Calculated properties

We ran LDA+SOC on Ni$_{3}$Sb (P6$_{3}$/mmc, No. 194) (pressure: 10 GPa) and found that its computed electronic band gap is 0.0 eV. We ran DFT-LDA on Ag$_{3}$NbSeTe$_{3}$ (Ima2, No. 46) (remark: doubtful: it includes the strain energy of another functional's geometry) and found that its ΔH$_{f}$ is -0.1 eV atom⁻¹. We ran GGA-PBEsol on Co$_{2}$Cu (I4/mcm, No. 140) and found that its ΔH$_{f}$ is 0.4 eV atom⁻¹. We ran SevenNet-l3i5 (machine-learned potential) on SnBiTe$_{3}$ (R$\bar{3}$, No. 148) (remark: doubtful: it includes the strain energy of another functional's geometry) and found that its ΔH$_{f}$ is -0.2 eV atom⁻¹.